We ran rev-vdW-DF2 on SiH2Me2 adsorbed on bare Cu(111) (adsorbed without dissociation, 1.14/nm²) and found that its shortest adsorbate–surface H–Cu distance is 1.63 Å.